Simulation summary

Compound, Space group, Functional, Result, expt.
monoclinic gadolinium(III) oxide, C2/m, HSE06, optical dielectric constant 4.05; refractive index (RI) 2.01; birefringence 0.039; below-gap reflectance 0.113; αel 8.71 Å³ per formula unit, "refractive index 2.04 (B-type, at 589 nm, only one index listed); Gd2O3 (phase not stated): electronic permittivity 4.4 (from n squared)"
SrPdP2O7, Imma, r2SCAN, position of the strongest infrared absorption band 985 1/cm; intensity of the strongest IR band 1651 km/mol; ΣI_IR 6653 km/mol; highest polar longitudinal optical phonon frequency 1262 1/cm, -